First-principles data

Q: What does optB88-vdW//r2SCAN+rVV10 give for the reaction Cl* + HfCp(NMe2)3 → NMe2* + Hf(C5H5)Cl(NMe2)2 (HfCp(NMe2)3 = (cyclopentadienyl)tris(dimethylamido)hafnium) on (101)-oriented α-cristobalite SiO2 capped with 4.9 Cl atoms per nm² of surface (1.63 nm² of surface per supercell) (remark: not checked against measurements)?
A: The E(adsorbed products) − E(separated reactants) is -1.68 eV, the overall energy change of reaction from isolated reactants to isolated products is -1.06 eV and the energy cost of desorbing the volatile by-product is 0.62 eV.

Q: What does r2SCAN+rVV10 give for the reaction Hf(NMe2)4 → HfC8H24N4(H)* (in which the surface's O-H bond parts, with what it took from the surface in brackets; Hf(NMe2)4 = tetrakis(dimethylamido)hafnium) at a full inhibitor layer of isopropanol (bound by iPrOH + OH* → C3H7O* + H2O; 5.0 per nm²) on OH-terminated amorphous HfO2 (6.7 OH nm⁻²) (1.19 nm² of surface per supercell) (remark: not checked against measurements; a product has no bond to the surface, and might desorb; one patch of a glass that a learned potential made)?
A: The E(adsorbed products) − E(separated reactants) is 0.57 eV.